Crystal; Space group; System; Theory; Remark; Result
tetragonal (P42/nmc) ZrO2 with In on 6.25% of the cation sites and compensating vacancies on 1.56% of the O sites; -; stress-free, one quasi-random Zr30In2O63 cell; DFT-r2SCAN; the same calculation in r2SCAN+rVV10 missed its lab check; "mean static permittivity (at fixed strain) 54.1; lowest principal static permittivity (at fixed strain) 19.1; middle principal static permittivity (at fixed strain) 68.1; highest principal static permittivity (at fixed strain) 75.1"
dehydrated amorphous SiO₂ with strained, exposed Si sites and 1.4 free OH/nm²; -; "C atom (in C2H5; bonded to 3 H and C) of reacted GaEt3 (split into C4H10Ga (on O) and C2H5 (on Si)), surface concentration Γ = 0.69 nm⁻²"; PBEsol ΔSCF on r2SCAN+rVV10 geometries; "not checked against measurements; one small patch, and a learned potential made the glass; the surface is metastable, as it has a lower form; other products may be lower"; core-level C 1s binding-energy shift (relative to C bonded to 3 H and C in gaseous GaEt3) 0.52 eV
wurtzite GaN; P63mc; vacancy of Ga next to interstitial H, charge 0, spin 1, about Cs symmetry, nucleus: Ga with 4 N at 1.93 to 1.95 Å, 1.93 Å from the atom with the most spin, mean of 2 alike, the higher in isotropic coupling's size of 2 such; DD-PBE0 on HSE06 geometries; the isotropic part lacks core polarization; "isotropic ⁶⁹Ga hyperfine coupling a -48.5 MHz; axial ⁶⁹Ga hyperfine coupling b (A∥ = a + 2b) -0.49 MHz"
amorphous-phase InGaZnO₄; -; "O atom (bonded to 2 In, 1 Ga and 1 Zn; 3.28 Å from the defect) at an O vacancy holding one H (charge -1; as H on metal; the missing O was bonded to 2 In and 1 Ga; nearest metals In at 1.9 Å, In at 2.5 Å, Ga at 3.1 Å, Ga at 3.7 Å and Ga at 3.8 Å)"; LAK on r2SCAN geometries; "such values missed their lab check; a learned potential made the glass; it may ionize in a larger cell; metals trap two of the electrons, and in HSE06 such forms are almost never as stable as charge +1; the sign means little, as η is near 1"; quadrupole coupling C_Q of ¹⁷O -2.81 MHz
otherwise H-covered Si(001) with a (2×1) reconstruction; -; "reaction SiH2CH3* + H* → SiH2* + CH4(g) (elimination from an adsorbed fragment; the group's CH3 leaves with the other site's H) at neighbouring atoms of two dimers in one row (Ge-SiH2CH3 and Ge-H), surface cell area 2.36 nm²"; ωB97M-V//r2SCAN+rVV10; "not checked against measurements; the path's product lies well above the lowest"; "reaction energy (to the separated products) 2.32 eV; reaction energy (to the adsorbed products, before desorption) 2.13 eV; desorption energy of the gaseous product 0.19 eV"
gas-phase electron-impact dissociative ionization e + Ga(OH)₂ → Ga(OH)⁺ + OH + 2e; -; -; r2SCAN-D4//ωB97X-D3(BJ); not checked against measurements; thermochemical threshold energy at 0 K 11.77 eV
TiSi₂ growth by thermal ALD from successive pulses of TiI₄, SiHCl₃ and H₂ on a C54-TiSi₂(111) substrate with Si termination; -; doses: 10 Pa for 2 s then 100 Pa for 10 s then 100 Pa for 10 s, with 5 s purges; a mean-field microkinetic model on RPBE//rev-vdW-DF2 (worse than guessing on published processes); "this model missed its lab check; saturation is unsure, as dense layers rebuild the surface; no growth of TiSi2; that may be false, as this functional puts deposition too far uphill; not yet steady"; "net Si growth per cycle (300 °C) -0.0079 atoms/nm²; net Ti growth per cycle (300 °C) 0.00 atoms/nm²; net Si growth per cycle (400 °C) 0.00 atoms/nm²; net Ti growth per cycle (400 °C) -0.0085 atoms/nm²"
gaseous SiH(NEt2)2; -; name: bis(diethylamido)hydridosilicon; ωB97M-V//ωB97X-D3(BJ); -; "Si 3p share of the orbital emptied by vertical ionization 47 %; N 2p share of the orbital emptied by vertical ionization 22 %; Si 3s share of the orbital emptied by vertical ionization 13 %; H 1s share of the orbital emptied by vertical ionization 9 %; root-mean-square radius of the orbital emptied by vertical ionization 1.9 Å"